Calculated properties

Within rev-vdW-DF2, TiO₂ [P6₂22, no. 180] (remark: doubtful) is found to have a hole mass (harmonic mean over directions) of 1.662 m_e. Experiment gives TiO2 (anatase, I41/amd) a hole mass of 0.8 m_e. InBi₂S₄I [C2/m, no. 12] (ε_biax = +1.5% in the (001) plane) was studied in r2SCAN meta-GGA (remark: doubtful), where its hole mass (harmonic mean over directions) equals 0.865 m_e. Within DFT (PBEsol), Li2MnSiSe4 [I-42m] (+2.25% biaxial strain in the (001) plane, other dimensions held) is found to have a hole mass (harmonic mean over directions) of 0.737 m_e, a largest spin moment on one atom of 4.235 μB, an energy relative to the unstrained cell of 6.451 meV/atom and a mean in-plane stress, positive in tension of 2.012 GPa. Within MS2, BiPbSe₂F [P4/nmm, no. 129] (using the BaBiSe₂F cell parameters) is found to have a hole mass (harmonic mean over directions) of 0.198 m_e and a median energy of the optical transitions of 2.025 eV. GaAlS₂Se [Cm, no. 8] was studied in r2SCAN meta-GGA, where its hole mass (harmonic mean over directions) equals 0.817 m_e, its shear modulus (Hill average) equals 23.75 GPa, its Young's modulus (Hill average) equals 58.44 GPa, its Poisson's ratio (Hill average) equals 0.230 and its longitudinal speed of sound in a polycrystal equals 4.411 km/s. tetragonal CHN (at 1 GPa) was studied in r2SCAN+D3(BJ) (remark: doubtful), where its hole mass (harmonic mean over directions) equals 2.299 m_e. SrO₂ [C2/c, no. 15] was studied in r2SCAN meta-GGA (remark: doubtful: the differences between the cells may be largely numerical noise or rounding), where its hole mass (harmonic mean over directions) equals 1.829 m_e. Within DFT (PBEsol), GaPO₄ [C2/m, no. 12] (remark: doubtful) is found to have a hole mass (harmonic mean over directions) of 4.973 m_e. Within r2SCAN meta-GGA, Sc₂Sr₂O₅ [C2/m, no. 12] is found to have a hole mass (harmonic mean over directions) of 1.435 m_e. TaCs₂SBr₅ [I4mm, no. 107] was studied in r2SCAN meta-GGA (remark: doubtful), where its hole mass (harmonic mean over directions) equals 1.538 m_e. As₂SSe₂ [R3̄m, no. 166] (+1.2% uniaxial deformation along [112̄0]) was studied in HSE06+D3 (remark: doubtful), where its hole mass (harmonic mean over directions) equals 0.370 m_e. BeAg2SiTe3S [P1] was studied in TASK, where its hole mass (harmonic mean over directions) equals 0.298 m_e. Within DFT-LDA, MoTe2 [P-6m2] (at 2 GPa) is found to have a hole mass (harmonic mean over directions) of 2.905 m_e. hexagonal NiSrO₃ [P6₃/mmc, no. 194] (at 6 GPa) was studied in rev-vdW-DF2, where its hole mass (harmonic mean over directions) equals 3.257 m_e. Within BLYP, GaBi₂S₄I [C2/m, no. 12] (using the Bi₂InS₄I cell parameters) is found to have a hole mass (harmonic mean over directions) of 0.821 m_e. Within rev-vdW-DF2, BaAt2 [P-3m1] is found to have a hole mass (harmonic mean over directions) of 0.584 m_e, a shear modulus (Hill average) of 4.49 GPa, a Young's modulus (Hill average) of 11.76 GPa, an elastic constant C11 of 18.96 GPa and an elastic constant C12 of 6.41 GPa. α-Bi₂O₃ (+2% strain along [100], no Poisson relaxation) was studied in DFT (PBEsol), where its hole mass (harmonic mean over directions) equals 1.250 m_e, its energy relative to the unstrained cell equals 1.980 meV/atom and its uniaxial stress, positive in tension equals 2.115 GPa. ordered Mg₀.₅Zn₀.₅S [P3m1, no. 156] was studied in rMS-RPBEl, where its hole mass (harmonic mean over directions) equals 0.558 m_e. Within TASK, Mg₆SeS₂Te₃ [P31m, no. 157] (ε_biax = +1% in the (0001) plane) (remark: doubtful) is found to have a hole mass (harmonic mean over directions) of 0.607 m_e. C6Cl4O2 [P21/c] was studied in r2SCAN+rVV10 (remark: doubtful), where its hole mass (harmonic mean over directions) equals 2.455 m_e. BaLaNiAsO6 [Cm] was studied in DFT (PBEsol) (remark: doubtful), where its hole mass (harmonic mean over directions) equals 3.462 m_e. Within DFT-LDA, YOBr [R-3m] (on the lattice of YOCl) is found to have a hole mass (harmonic mean over directions) of 2.361 m_e. Within DFT (PBEsol), zinc-blende CdSe [F-43m] is found to have a hole mass (harmonic mean over directions) of 0.130 m_e, a shear modulus (Hill average) of 15.31 GPa, a Young's modulus (Hill average) of 41.85 GPa, an elastic constant C11 of 63.93 GPa and an elastic constant C12 of 46.68 GPa. As measured, CdSe (F-43m) has a Young's modulus of 53 GPa (film, on GaSb (211)B substrate, nanoindentation). As measured, CdSe (P63mc) has a hole mass of 0.6 m_e and a shear modulus of 15.3 GPa. Within r2SCAN meta-GGA, Sr₄As₂ClBr [P1̄, no. 2] (at 3 GPa) is found to have a hole mass (harmonic mean over directions) of 0.340 m_e. PbZrSr₂O₆ [C2/m, no. 12] was studied in SOGGA11 (remark: doubtful), where its hole mass (harmonic mean over directions) equals 2.248 m_e. Within rVV10, Re₂Nb₂S₇Te [Pm, no. 6] (+1.5% strain along [010], no Poisson relaxation) (remark: doubtful: the gap is so narrow that the bands may be inverted) is found to have a hole mass (harmonic mean over directions) of 1.014 m_e. NbVO₅ [P4/nmm, no. 129] (-0.75% uniaxial deformation along [100]) was studied in optB88-vdW, where its hole mass (harmonic mean over directions) equals 2.297 m_e, its energy relative to the unstrained cell equals 0.329 meV/atom and its uniaxial stress, positive in tension equals -1.018 GPa. VNO₅ [P4/nmm, no. 129] was studied in r2SCAN+D3(BJ), where its hole mass (harmonic mean over directions) equals 1.979 m_e and its median energy of the optical transitions equals 5.465 eV. GaCuSiTe₄ [I4̄, no. 82] (using the CuInSiTe₄ cell parameters) was studied in WC (remark: doubtful), where its hole mass (harmonic mean over directions) equals 0.417 m_e. PoBiBr [P3m1] (+3% uniaxial strain along [11-20]) was studied in r2SCAN+D3(BJ), where its hole mass (harmonic mean over directions) equals 0.920 m_e, its median energy of the optical transitions equals 3.292 eV, its energy relative to the unstrained cell equals 3.650 meV/atom and its uniaxial stress, positive in tension equals 1.094 GPa. Al₃B₄N₇ [R3m, no. 160] (+1% uniaxial deformation along [112̄0]) was studied in r2SCAN meta-GGA, where its hole mass (harmonic mean over directions) equals 0.864 m_e, its energy relative to the unstrained cell equals 0.893 meV/atom and its uniaxial stress, positive in tension equals 3.910 GPa. GaInCu₂S₄ [I4̄2m, no. 121] (at 3 GPa) was studied in r2SCAN meta-GGA, where its hole mass (harmonic mean over directions) equals 0.383 m_e.